DFT results

crystal, space group, system, method, remark, result
CoAl4, C2/m, at 10 GPa, DFT (PBE), -, atomic volume 13.3 Å³/atom
In2YAlN4, Cm, -, DFT (PBE), doubtful, ⟨ε_∞⟩ 7.135; static refractive index n(0) averaged over directions 2.671
Ca2HfVO6, P4/mmm, -, r2SCAN meta-GGA, doubtful: it includes the strain energy of another functional's geometry, E_f -3.18 eV per atom
wurtzite gallium arsenide, #186, under 1 GPa pressure, DFT (PBE), -, relative volume change -1.532 %